RbNiP3O9 (R3): theory against experiment

Lattice constant a: calculated: DFT-PBE 10.28 Å | expt.: 10.161 Å (rhombohedral)
Lattice constant c: calculated: DFT-PBE 7.258 Å | expt.: 7.138 Å (rhombohedral)